Simulation summary

- Au4Ga3Sb3 (P3m1): HISS theoretical band-gap energy 0.00 eV